Computed values

Within HISS, an N dangling bond (backed by two Si) with added CH3 near the interface of nitrided SiO2 on Si(001) (depth in a-SiO$_2$ = 2.0 Å, relative to interface 2) (remark: one site in one model; the site was built around H, so may be tight; a lower structure may be missing; not checked against measurements) is found to have a passivation reaction energy (negative if exothermic) exchanging atoms with graphite and H2 molecules (Fermi level at mid-gap of Si) of -1.07 eV and a passivation energy with CH$_4$, releasing 1/2 H$_2$ (negative if exothermic, Fermi level at Si midgap) of 0.38 eV.
Within HISS, an N dangling bond (backed by two Si) with added CH3 near the interface of Si4O5N2 on Si(001) (depth in a-Si$_4$O$_5$N$_2$ = 4.5 Å, relative to interface 2) (remark: one site in one model; the site was built around H, so may be tight; a lower structure may be missing; not checked against measurements) is found to have a passivation reaction energy (negative if exothermic) exchanging atoms with graphite and H2 molecules (Fermi level at mid-gap of Si) of -1.90 eV and a passivation energy with CH$_4$, releasing 1/2 H$_2$ (negative if exothermic, Fermi level at Si midgap) of -0.44 eV.